Within PET-OMAD-S (machine-learned potential), W3NbSe7S (Pm) (remark: doubtful: it includes the strain energy of another functional's geometry) is found to have an enthalpy of mixing ΔH_mix from the Pm end members NbW3Se8 and NbW3S8 of 7.728 meV per atom.

NbW3Se2S6 (Pm) was studied in rev-vdW-DF2 (remark: doubtful: the cell and its end members may not have kept one structure), where its enthalpy of mixing ΔH_mix from the Pm end members NbW3Se8 and NbW3S8 equals -8.611 meV per atom.